Computed values

- InGaAsSb (R3m), Se at the As position (Se(As)), on 1 of 7 sublattice sites: DFT (LDA) a 4.315 angstrom, unit cell dimension c 20.98 angstrom, mean dopant–neighbour distance over the 4 closest atoms 2.690 angstrom, per-atom volume change ΔV/V_0 1.359 %
- Sn2Se3S, Al substituting for Sn (next to 6 Se) in a sheet, 1 in 12: DFT-PBE a 7.586 angstrom, height difference Δz between the highest and lowest atoms 3.243 angstrom, mean dopant–neighbour distance over the 6 closest atoms 2.609 angstrom, ΔA_atom/A_atom -1.697 %
- AgIn (P-6m2): DFT-PBEsol a 3.190 angstrom, unit cell dimension c 4.511 angstrom, volumetric mass density 9.304 g/cm³, mean distance to the closest neighbouring atom 2.912 angstrom, shortest interatomic distance d_min 2.912 angstrom
- InAl2N3 (Cm), Si at the In position (Si(In)) (site 1 of 2), x_Si = 16.7%: DFT (LDA) a 11.82 angstrom, lattice constant b 3.190 angstrom, unit cell dimension c 7.568 angstrom, mean dopant–neighbour distance over the 4 closest atoms 1.794 angstrom, per-atom volume change ΔV/V_0 -1.938 %
- Ga4AlN5 (R3m): DFT-PBEsol a 3.163 angstrom, unit cell dimension c 38.73 angstrom
- TaTi2C2Si (P3m1), Ga at the Si position (Ga(Si)) (next to 6 Ti), x_Ga = 25%: DFT-PBEsol a 3.082 angstrom, unit cell dimension c 17.75 angstrom, mean dopant–neighbour distance over the 6 closest atoms 2.785 angstrom, per-atom volume change ΔV/V_0 0.956 %
- Ga4Se3S (P3m1), Zn at the Ga position (Zn(Ga)) (site 3 of 4), on 1 of 16 sublattice sites: PBE+D3(BJ) a 3.757 angstrom, unit cell dimension c 15.37 angstrom, mean dopant–neighbour distance over the 4 closest atoms 2.431 angstrom, per-atom volume change ΔV/V_0 -1.454 %
- YCuOS (Pmm2), under +1.6% of biaxial strain in the (001) plane (on the ordered crystal's own axes): DFT-PBEsol a 3.880 angstrom, lattice constant b 4.301 angstrom, unit cell dimension c 4.027 angstrom